Simulation summary

## OH adsorbed on chlorinated α-Al2O3(0001), with 5.1 terminal Cl and 5.1 bridging OH per nm², coverage 0.73 per nm², intact
rev-vdW-DF2//r2SCAN+rVV10 results
remark: not checked against measurements
adsorption energy (negative if bound): -1.58 eV

## bilayer of GaSe-type In2SeTe (Te-In-In-Se from the bottom) on GaSe-type In2SeTe (Se-In-In-Te from the bottom) midway between AbbA BaaB and AbbA CbbC stacking, sites lettered from the bottom, anions in capitals
rev-vdW-DF2 results
remark: not checked against measurements; sensitive to the choice of valence shells
energy relative to AbbA BaaB stacking: 22.93 meV per unit cell
interlayer spacing between the facing atomic planes: 3.442 Å

## monoclinic zirconium(IV) oxide, defect pair of a substitutional silicon impurity at the zirconium site and a vacant oxygen site, charge -1, spin 1/2, on the O site with 3 Zr at a mean 2.09 Å, about C1 symmetry, nucleus: Zr with 6 O at 2.03 to 2.20 Å, 3.45 Å from the atom with the most spin
DD-PBE0 on HSE06 geometries results
remark: the isotropic part is numerically unsure by about 3 MHz; the isotropic part lacks core polarization
isotropic ⁹¹Zr hyperfine coupling a: -10.4 MHz

## H-Si(100) surface (2×1, 1 H on each dimer atom), etch step (*Si)2(*SiH)SiH + H2O2(g) → (*Si)2SiH(OH) + *SiH(OH) (H2O2 breaking the Si-Si dimer bond; biaxially strained by -2%), 1.14 nm² cell
HSE06-D3(BJ)//r2SCAN+rVV10 results
remark: its k-points omit Γ, so the gap may be too wide
calculated gap of the thin slab with its surface states (before the step): 2.12 eV
highest occupied level of the slab (before the step, relative to vacuum): -5.30 eV
lowest unoccupied level of the slab (before the step, relative to vacuum): -3.18 eV
calculated gap of the thin slab with its surface states (after the step, with any gaseous product gone): 2.07 eV
highest occupied level of the slab (after the step, with any gaseous product gone, relative to vacuum): -5.23 eV
lowest unoccupied level of the slab (after the step, with any gaseous product gone, relative to vacuum): -3.17 eV